Computed values

[PBE] TbCoBeSi [Cmcm] (remark: 4f moments left out): magnetization M = 0.0 Bohr magnetons per atom
[PBE] LiAlGe [#216]: magnetization M = 0.0 Bohr magnetons per atom